Computed values

monoclinic HgZnSSe (Cm) by LDA => calculated gap between filled and empty levels 0.000 eV